DFT results

compound, space group, theory, "lowest Fermi level attainable by p-type doping, referenced to the VBM [eV]"
monoclinic V₂O₃(SO₄)₂, C2/c, "the study of doping limits (r2SCAN, against HSE06's band edges)", 1.57
cubic Zn₂Ge₃O₈, P4₃32, "the study of doping limits (r2SCAN, against HSE06's band edges)", 2.30